{"formula": "Ca₂Rh₂Sn", "sg": "P4/mbm, no. 127", "xc": "r2SCAN meta-GGA", "incompressibility [GPa]": 83}
{"formula": "Sm₁₂ScPd₁₁AgSn₁₁", "sg": "Amm2, no. 38", "xc": "r2SCAN meta-GGA", "incompressibility [GPa]": 95}